{"compound": "Ti3Co6NiPt2", "space_group": "C2/m", "method": "MACE-MPA-0 (machine-learned potential)", "average volume per atom [Å³/atom]": 13}
{"compound": "rhombohedral Al4 In1 N2 P3", "space_group": "No. 160", "method": "r2SCAN", "remark": "without LO-TO splitting", "highest-frequency Γ mode without LO–TO splitting [cm-1]": 743}
{"compound": "tetragonal Cu1 Ge1 In1 O4", "space_group": "No. 82", "method": "MS-PBEl", "remark": "doubtful: it includes the strain energy of another functional's geometry", "formation enthalpy [eV per atom]": -1.1}
{"compound": "rhombohedral Na1 Sb1 Se2", "space_group": "No. 166", "system": "-0.75% biaxial strain in the (11-20) plane", "method": "MS0", "average volume per atom [Å³/atom]": 25}